| Formula | Symmetry | Case | Functional | Remark | Result |
|---|---|---|---|---|---|
| InTi₃N₃ | P4/mmm, tetragonal | - | DFT (r2SCAN) | - | volume 12.6 Å³/atom |
| Fe₅Si₃ | I4/mcm, tetragonal | (110) face | DFT (r2SCAN) | - | surface energy 2.04 J/m2 |
| YGeN₂ | Pmm2, orthorhombic | - | DFT (r2SCAN) | - | density 5.71 g/cm³; cohesive energy 5.31 eV/atom |
| VWN₃ | Cmcm, orthorhombic | - | DFT (r2SCAN) | - | density 8.95 g/cm³; energy above competing phases 141 meV/atom; cohesive energy 6.08 eV/atom; states at Fermi level 0.24 per eV per atom |
| ThCr2Si2-type LaNi₂As₂ | - | (001) face, spin polarization neglected | DFT (r2SCAN) | - | surface energy 1.05 J/m2 |
| HfB₄C₂ | I4/mmm, tetragonal | - | DFT (r2SCAN) | - | formation energy 0.18 eV/atom |
| Ca2La2O5 | Cmcm | - | DFT (r2SCAN) | - | density 5.14 g/cm³; energy above competing phases 85 meV/atom; cohesive energy 6.31 eV/atom |
| TiGeNbTe₄ | P-1, triclinic | - | r2SCAN+rVV10 | - | largest atomic moment 0.35 μB; magnetisation 0.00 T; size of the spin polarisation at Fermi level 0.00 %; lead of parallel spins over the best other order -8 meV per magnetic atom |
| Ga₂TiO₂ | Pmma, orthorhombic | - | DFT (r2SCAN) | - | formation energy -1.86 eV/atom |
| Nb₄Mn₆CoSi | P-3m1, trigonal | (01-11) face, spin polarization neglected | DFT-PBEsol | - | surface energy 3.34 J/m2 |
| VFe | I4/mcm, tetragonal | - | DFT (r2SCAN) | - | formation energy 0.25 eV/atom |
| W2O3 | R-3c | (10-17) surface | DFT (r2SCAN) | - | surface energy 2.12 J/m2 |
| GaMo3O6 | Ia-3 | - | r2SCAN+U | - | largest atomic moment 1.73 μB; magnetisation 0.00 T; lead of parallel spins over the best other order -111 meV per magnetic atom |
| BaSr₅O₆ | C2/m, monoclinic | - | DFT (r2SCAN) | - | volume 17.9 Å³/atom |
| InAlSe₂S | Cmc2₁, orthorhombic | - | r2SCAN+rVV10 | - | volume 24.6 Å³/atom |
| ScAl4Bi4 | P2/m | - | r2SCAN+rVV10 | - | density 7.12 g/cm³; energy above competing phases 81 meV/atom; cohesive energy 3.40 eV/atom; states at Fermi level 0.31 per eV per atom |
| La15Ni8O32 | Cm | - | DFT (r2SCAN) | the magnetic order is undecided | magnetic moment 0.16 μB/atom |
| TiRu2O7 | P21212 | - | r2SCAN+rVV10 | - | density 5.78 g/cm³; energy above competing phases 0 meV/atom; cohesive energy 5.59 eV/atom; states at Fermi level 0.07 per eV per atom |
| ScGaO₂ | P-3m1, trigonal | - | DFT (r2SCAN) | - | formation energy -2.55 eV/atom |
| Ba₃B₁₂O₂ | I4/mmm, tetragonal | - | DFT (r2SCAN) | - | density 4.53 g/cm³; energy above competing phases 15 meV/atom; cohesive energy 6.09 eV/atom |
| CuV₈O₂₀ | Amm2, orthorhombic | - | DFT (r2SCAN) | the magnetic order is undecided | lead of parallel spins over the best other order 1 meV per magnetic atom |
| MgCdZnO₃ | P3m1, trigonal | - | DFT (r2SCAN) | - | largest atomic moment 0.26 μB; magnetisation 0.01 T; size of the spin polarisation at Fermi level 66 %; lead of parallel spins over the best other order 23 meV per magnetic atom |
| Mg₂MnH₇ | P4₂nm, tetragonal | - | DFT (r2SCAN) | - | formation energy -0.22 eV/atom |
| BaZn₃O₄ | Pnma, orthorhombic | - | DFT (r2SCAN) | - | calculated least direct gap 1.62 eV |